{"compound": "Ho-Ni-Bi compound HoNiBi2", "space_group": "P4/nmm, #129", "method": "DFT (r2SCAN)", "mean atomic volume [A^3/atom]": 23.7}
{"compound": "Ho-Cu-Cd compound HoCu4Cd", "space_group": "F-43m, #216", "method": "DFT (r2SCAN)", "ΔEf [eV per atom]": -0.27}
{"compound": "potassium strontium antimonide (KSrSb)", "space_group": "P6_3/mmc, #194", "method": "hybrid DFT (HSE06)", "calculated direct gap Eg^dir [eV]": 1.12}
{"compound": "barium magnesium silicide (BaMgSi)", "space_group": "P4/nmm, #129", "method": "DFT (r2SCAN)", "magnetization M [Bohr magnetons per atom]": 0.00}